First-principles data

CoAu8 in I4/mmm by r2SCAN+rVV10 (remark: not the ground state; doubtful: the run may have ended in a false, metastable or unconverged electronic or spin state) => formation energy per atom 0.08 eV atom⁻¹
CsKSr₂Bi₂ in No. 99 by r2SCAN => electron effective mass m* 0.19 m0
Ta₂NbCN₂(112̄0) surface in No. 156, 4.4 Å thin film by r2SCAN => density of states within about 0.2 eV of the Fermi energy 0.819 states/eV per atom
LaYSbTe in No. 160, Mn incorporated on the Sb sublattice, sublattice concentration 1/7 by LDA (remark: doubtful: it includes the strain energy of another functional's geometry) => ΔE_sub 4.75 eV
TiTa2NbC4 in P4mm, (110) surface, 6.6 Å film by r2SCAN => surface energy σ 1.64 J/m2
4Hb-TaS2 in P63/mmc, Sb substituting for Ta (site 1 of 2), 1 in 12 by LDA => density of states within about 0.4 eV of the Fermi energy 0.518 states/eV per atom
AuBiOS in No. 67 by r2SCAN+D4 => density of states within about 0.4 eV of the Fermi energy 0.044 states/eV per atom
In₂Al₂PSb₃ in No. 6, Sn incorporated on the Sb sublattice (site 1 of 3), sublattice concentration 1/12 by mBEEF (remark: doubtful: it includes the strain energy of another functional's geometry) => ΔE_sub 0.76 eV
NiCO3 in R-3c, neutral O interstitial, 40-atom cell by r2SCAN (remark: not the ground state) => net μ_spin per cell 16 μ_B, maximum spin magnetic moment on a single atom 1.711 μ_B
MgZnIn in No. 187 by PET-OMat-S (machine-learned potential) => cell volume per atom 21.2 Å³/atom
Hf₅ZrTi₂N₄ in No. 1 by WC => density of states within about 0.4 eV of the Fermi energy 0.476 states/eV per atom
Zr2Al in Cmcm by MACE-MPA-0 (machine-learned potential) => cell volume per atom 20.4 Å³/atom